Task: estimate the HISS+SOC result for an isolated sheet of PbGeI₄ (C2/m, No. 12) (4-layer-thick film).
Answer: calculated Eg (direct) 2.507 eV

Task: estimate the r²SCAN+SOC result for Ga2Al3PAs4 (Imm2).
Answer: calculated Eg (direct) 1.612 eV